At the r2SCAN level, a Ga atom (with a share of the trapped electrons; neighbours O at 1.93, 1.96 and 2.00 Å; nearest metal Ga at 2.62 Å; 1.3 Å from the defect) at an O vacancy (charge 0; the missing O was bonded to 1 In and 2 Ga; nearest metals Ga at 1.3 Å, Ga at 1.4 Å, In at 2.6 Å, Ga at 3.3 Å and In at 3.7 Å) in amorphous indium-gallium oxide (1:5 In:Ga) (remark: such values missed their lab check; a learned potential made the glass) shows a quadrupole coupling C_Q of ⁷¹Ga of -20.8 MHz and a field-gradient asymmetry η of 0.45. According to HSE06, Nb on Hf's site next to interstitial N in monoclinic HfO2 (P21/c) (in its lowest form at each charge) (remark: not checked against measurements) has a lowest principal value of the elastic dipole (positive if it expands the crystal) (charge +2, Fermi level at the valence band top) of -4.8 eV, a middle principal value of the elastic dipole (positive if it expands the crystal) (charge +2, Fermi level at the valence band top) of 4.6 eV and a highest principal value of the elastic dipole (positive if it expands the crystal) (charge +2, Fermi level at the valence band top) of 7.0 eV. According to r2SCAN+rVV10, perovskite-phase PbTiO₃ with Zr occupying 1 of the Ti sites in 8 formula units (relaxed to zero stress, P4mm symmetry) (remark: not checked against measurements; functionals give different forms of the perovskite cell) has a largest displacement of O from its ideal site of 0.16 Å. According to r2SCAN+rVV10, the reaction Cl* + H* → HCl(g) (recombinative desorption) at neighbouring atoms of two dimers in one row (Si-Cl and Si-H) on otherwise H-covered Si0.25Ge0.75(001)-2×1, strained to the lattice of Si (−3.0%) (2.36 nm² cell) (remark: not checked against measurements; one random arrangement of the alloy) has a reaction energy (to the separated products) of 3.24 eV. At the B3LYP-D4/C-PCM level, the second transition state for cleavage of the W–O bond in the WO₃ cluster model WO₂(OH)-OWO₂OH by HF₂⁻ in water (3 further explicit waters, etchant at 1 mol/L, a path on which the metal first binds the new group; at this point: W-F forms and H transfer) shows a magnitude of the imaginary frequency of 58 cm-1, a W-F distance (forming bond) of 2.874 Å and an angle between the forming bond and the bond to the leaving group of 74 degrees. At the r2SCAN-D4/SMD//B3LYP-D4 with no outer waters and a literature proton hydration energy level, the aqueous equilibrium [La(C3H3O4)(H2O)8]²⁺ ⇌ [La(C3H2O4)(H2O)8]⁺ + H⁺ (ligand, in any protonation state: malonate) (remark: the same calculation in ωB97M-V/SMD missed its lab check; the method's mean absolute error on like measurements is 4.0 log units) shows a pKa at 25 °C of 3.2. According to harmonic transition-state theory on r2SCAN+rVV10//rev-vdW-DF2, H loss from SiH₂I₂* to give SiHI₂* and H* on the Si-terminated (101̄2) facet of TaSi₂ already carrying 11.8 Si adatoms per nm² (slab cell with a surface area of 1.53 nm²) (remark: the same calculation in rev-vdW-DF2 missed its lab check on clean surfaces' barriers) has a log10 of the forward rate constant in s⁻¹ (200 °C) of 8.5, a log10 of the forward rate constant in s⁻¹ (300 °C) of 9.1, a log10 of the forward rate constant in s⁻¹ (400 °C) of 9.6, a log10 of the backward rate constant in s⁻¹ (300 °C, per site at unit coverages) of -2.1 and a log10 of the reaction probability per collision from the gas (300 °C) of -2.1. At the PBEsol ΔSCF on r2SCAN+rVV10 geometries level, a Cl atom (bonded to Ti; Cl-Ti 2.23 Å) of intact adsorbed TiCl4 on bare amorphous Al2O3 (coverage 0.90 per nm²) (remark: its lab check passed, but had no case like this; one small patch, and a learned potential made the glass; at best metastable, as a reacted form is lower) shows a core-level Cl 2p3/2 binding energy (from the vacuum level of the adsorbate-free surface, calibrated to one measured line) of 204.16 eV. At the r2SCAN on HSE06 geometries level, Li on Mg's site next to Sc on Mg's site in MgO (Fm-3m) (charge +1, spin 1/2, about Cs symmetry) (remark: HSE06, which gave the structure, may spread the hole too far) shows a net spin on all the Li atoms of 0.00 electrons, a net spin on all the Mg atoms of -0.03 electrons, a net spin on all the O atoms of 1.04 electrons and a net spin on all the Sc atoms of 0.00 electrons. According to r2SCAN+rVV10, a freestanding (100)-oriented film of rocksalt ZnO (Fm-3m, 8 cation layers thick) (2×2 supercell, 2 HF adsorbed on each surface per 36 Å² cell) (remark: not checked against measurements) has a change from the bulk in the spacing between cation layers 1 and 2 (counted from the surface, mean of both faces) of 26.1 %, a change from the bulk in the spacing between cation layers 2 and 3 (counted from the surface, mean of both faces) of 0.3 %, a change from the bulk in the spacing between cation layers 3 and 4 (counted from the surface, mean of both faces) of -0.1 % and a change from the bulk in the spacing between cation layers 4 and 5 (counted from the surface, mean of both faces) of 0.1 %. According to HSE06, Feᵢ in hafnon (HfSiO₄) (chemical potentials referenced to the elemental phases) (remark: a lower state may be missing; a hybrid suits this metal reservoir poorly; not checked against measurements) has a formation energy with Fermi level at valence band top (charge -1) of 11.38 eV and a formation energy with Fermi level at valence band top (charge -2) of 17.56 eV. According to HISS, V_{Ga} in zincblende GaSb (spin state with total moment 1 μB for defect charge -2 and 0 μB for defect charge -3) (remark: such values missed their lab check) has a relaxation energy (charge -2, from the geometry of charge -3) of 0.11 eV, a Huang Rhys factor (charge -2, from the geometry of charge -3) of 11, an effective phonon energy (charge -2, along the -2/-3 configuration coordinate) of 9 meV, a relaxation energy (charge -3, from the geometry of charge -2) of 0.16 eV, a Huang Rhys factor (charge -3, from the geometry of charge -2) of 15 and an effective phonon energy (charge -3, along the -2/-3 configuration coordinate) of 11 meV.